- monoclinic Sr2CP2Cl2 (C2/m, no. 12), -3% biaxial strain in the (001) plane, other dimensions held: PET-OMat-S+D3(BJ) (machine-learned potential) energy difference ΔE with respect to the unstrained lattice 11.01 meV/atom, average in-plane stress (tensile positive) -2.372 GPa
- Ag2ZnSiSe4 (I-4), -1% uniaxial strain along [100]: MACE-MPA-0 (machine-learned potential) energy difference ΔE with respect to the unstrained lattice 0.249 meV/atom, tension-positive uniaxial stress -0.317 GPa
- tetragonal CoMn (P4/mmm, no. 123), -3% biaxial strain in the (110) plane, other dimensions held: DFT-PBE (remark: doubtful: it includes the strain energy of another functional's geometry) energy difference ΔE with respect to the unstrained lattice 96.48 meV/atom
- In2GaAlO6 (P-6m2), -1.6% uniaxial strain along [0001]: DFT-PBE energy difference ΔE with respect to the unstrained lattice 1.952 meV/atom, tension-positive uniaxial stress -3.179 GPa